Computed values

PBE0-D3(BJ)/SMD//B3LYP-D4 run on wet-etch reaction in which aqueous F⁻ breaks the Si-Si bond of silicon modeled as a SiH(SiH3)2-SiH3 cluster, 4 additional explicit H₂O, etchant at 1 mol L⁻¹, associative reaction path (remark: this method missed its lab check) finished: Gibbs energy barrier at 25 °C (largest rise from the reactants or any minimum reached first) = 119.1 kJ/mol, log10 of the Eyring rate per bond in s⁻¹ (25 °C, 1 mol/L of etchant) = -8.1
r²SCAN-D4/SMD//B3LYP-D4 run on NH2O⁻-induced Si–C bond scission in Si(OH)2F–CH3 (low-k OSG cluster model) in aqueous solution, 3 additional explicit H₂O, etchant at 1 mol L⁻¹, associative reaction path (remark: this method missed its lab check; B3LYP-D4 and ωB97M-V disagree, so the saddle may be misplaced) finished: Gibbs energy barrier at 25 °C (largest rise from the reactants or any minimum reached first) = 138.5 kJ/mol, log10 of the Eyring rate per bond in s⁻¹ (25 °C, 1 mol/L of etchant) = -11.5
ωB97M-V/SMD//B3LYP-D4 run on H3O⁺-assisted cleavage of the Si–N bond by HF in water for the Si(NH2)3-N(CH3)SiH3 cluster model of SiCN, 3 extra explicit H2O, [preassociated etchant] = 1 M, associative alternative to the lowest-energy path found (remark: this method missed its lab check; rough, as a constrained structure stands in for a saddle; ωB97M-V's Si-N barriers are far below those from measured etch rates) finished: Gibbs energy barrier at 25 °C (largest rise from the reactants or any minimum reached first) = 54.3 kJ/mol
r²SCAN-D4/SMD//B3LYP-D4 run on In–O bond-breaking reaction between HF2⁻ and In(OH)2(H2O)-OSi(OH)3 (indium silicate in the cluster approximation) under aqueous conditions, 3 additional explicit waters, etchant concentration 1 mol L⁻¹, via initial coordination of the entering ligand to the metal, not the lowest route located (remark: this method missed its lab check; the metal has fewer neighbors than in many solids, so may react far more easily than its film; the metal may hold too few waters; ωB97M-V's barriers on metals are below measured ones; forms with a further bridge, which can be much lower, were left out) finished: Gibbs energy barrier at 25 °C (largest rise from the reactants or any minimum reached first) = 33.1 kJ/mol